{"formula": "silver gallium telluride", "sg": "R3m", "case": "sulfur atom occupying a tellurium lattice site (next to 1 Ag and 3 Ga), 1 of 14 replaced", "xc": "r2SCAN-L", "remark": "doubtful: it includes the strain energy of another functional's geometry", "substitution energy [eV]": 0.0}
{"formula": "La8As3PS4", "sg": "R-3m", "case": "neutral interstitial hydrogen atom, 32 atoms/cell", "xc": "HSE", "DOS within ~0.4 eV of E_F [states/eV per atom]": 0.290}
{"formula": "Pd8InSn2", "sg": "Immm", "case": "neutral palladium monovacancy (next to 1 In, 7 Pd and 3 Sn), 33 atoms/cell", "xc": "r²SCAN", "mean outward displacement of first-shell atoms from the defect site [Å]": -0.046, "displacement d_max of the most displaced host atom [Å]": 0.107}
{"formula": "SmCuSi", "sg": "P63/mmc", "case": "(11-20)-oriented surface, film thickness 4.1 Å", "xc": "GGA-PBEsol", "⟨d_NN⟩ [Å]": 2.508, "film thickness (nucleus to nucleus) [Å]": 1.995, "minimum interatomic distance [Å]": 2.285}